Calculated properties

When surface-bound SiHN(CH$_3$)$_2$ on silicon-terminated C54-TiSi$_2$(111) is calculated with rev-vdW-DF2, the net adsorbate charge (Bader partitioning of the electron density) is 0.00 e, the work function change upon adsorption at one adsorbate per 1.36 nm² is -0.55 eV and the maximum harmonic vibrational wavenumber of the adsorbate is 3029 1/cm. When GaMe3 adsorbed on amorphous InGaZnO4 with 6.9 OH per nm² (coverage 0.86 per nm², intact) is calculated with r2SCAN+rVV10 (remark: one small patch, and a learned potential made the glass; the surface is metastable, as it has a lower form; at best metastable, as a reacted form is lower in r2SCAN+rVV10), the Bader net charge on the adsorbed molecule or its fragments is -0.03 e and the E$_{vac}$(after adsorption) − E$_{vac}$(before adsorption) is 0.34 eV.